Relaxed structures from a DFT study of the recoil ejection of H from the surface of Si0.5Ge0.5(100)-(2×1), with one H on each dimer atom, then modified (added O: 13.1 per nm²)

They can include metastable forms, forms that only their symmetry keeps from distorting, and reference structures, such as a clean host or a free molecule. Many lattices were held, and may come from another functional. Learned potentials proposed many of the starting structures, and made any amorphous part.

A slab (28 Ge, 24 H, 16 O and 28 Si atoms), relaxed in r2SCAN with the first 32 atoms held:
96
Lattice="11.0667 0 0 0 11.0667 0 0 0 27.6" pbc="T T F"
H 3.598 0.842 2.015
H 9.121 0.841 2.005
H 4.704 1.916 2.021
H 10.257 1.954 2.036
H 0.807 3.582 2.037
H 6.372 3.599 2.017
H 1.93 4.685 2.029
H 7.483 4.721 2.046
H 9.133 6.326 2.044
H 3.584 6.371 2
H 4.724 7.489 2.036
H 10.237 7.505 2.044
H 0.831 9.102 2.049
H 6.342 9.119 2.042
H 1.928 10.234 2.017
H 7.467 10.225 2.018
Ge 2.767 0 2.959
Ge 8.3 0 2.959
Si 0 2.767 2.959
Ge 5.533 2.767 2.959
Ge 2.767 5.533 2.959
Si 8.3 5.533 2.959
Si 0 8.3 2.959
Si 5.533 8.3 2.959
Si 1.383 1.383 4.343
Ge 6.917 1.383 4.343
Si 4.15 4.15 4.343
Ge 9.683 4.15 4.343
Si 1.383 6.917 4.343
Si 6.917 6.917 4.343
Ge 4.15 9.683 4.343
Ge 9.683 9.683 4.343
Ge 11.059 0.012 5.729
Si 2.757 2.778 5.714
Si 0.06 5.529 5.738
Ge 5.542 5.517 5.712
Ge 2.706 8.32 5.686
Si 8.272 8.295 5.677
Si 5.531 0.024 5.768
Ge 8.356 2.725 5.816
Ge 9.627 6.892 7.042
Si 6.921 4.135 7.089
Si 1.512 4.222 7.129
Ge 4.161 7.015 7.066
Si 1.333 9.655 7.071
Ge 6.953 9.691 7.13
Si 9.69 1.259 7.217
Ge 4.112 1.41 7.186
O 10.856 1.771 8.271
Si 8.281 5.456 8.407
Si 2.857 10.785 8.404
Ge 2.809 5.668 8.537
Si 5.664 8.201 8.455
Ge 10.909 8.389 8.455
Ge 5.516 2.946 8.62
Ge 8.233 0.068 8.662
Si 0.425 3.134 8.913
O 1.955 0.365 9.616
Si 4.179 9.376 9.734
Ge 6.647 6.496 9.787
Ge 9.658 4.222 9.899
Ge 1.092 6.891 9.854
Ge 4.68 4.93 9.999
Si 9.612 9.71 9.988
Ge 6.811 1.525 10.069
O 1.463 2.809 10.171
Si 2.127 1.453 10.792
O 8.412 8.924 10.773
O 4.808 10.285 10.947
Ge 2.719 8.074 11.106
O 10.665 10.24 11.101
O 3.701 1.659 11.156
Si 10.583 5.821 11.311
Si 5.043 0.74 11.45
Ge 8.346 2.834 11.364
Si 7.967 7.544 11.505
O 9.358 6.772 11.865
O 1.33 0.854 12.066
Ge 3.78 5.984 12.095
H 9.27 1.938 12.212
O 1.91 9.286 12.224
H 7.578 3.763 12.326
Si 0.738 10.399 12.264
H 0.211 5.276 12.503
H 2.793 5.134 12.926
O 7.202 7.905 12.877
O 5.359 0.707 13.036
O 5.083 6.35 13.298
H 5.416 10.872 13.409
O 0.064 10.263 13.733
Si 5.918 7.624 13.827
O 5.077 9.034 13.801
H 10.417 10.858 13.977
H 4.2 9.048 14.201
O 6.373 7.364 15.363
H 6.598 6.467 15.625
